{"compound": "amorphous InGaZnO4 (cooled at 270 K/ps)", "system": "O atom (bonded to 1 In, 1 Ga and 1 Zn; 3.60 Å from the defect) at an O vacancy (charge 0; the missing O was bonded to 2 In and 1 Zn; nearest metals Zn at 1.7 Å, In at 1.8 Å, In at 2.3 Å, Ga at 3.2 Å and Ga at 3.2 Å)", "method": "HSE06 on r2SCAN geometries", "remark": "such values missed their lab check; a learned potential made the glass", "quadrupole coupling C_Q of ¹⁷O [MHz]": 5.37}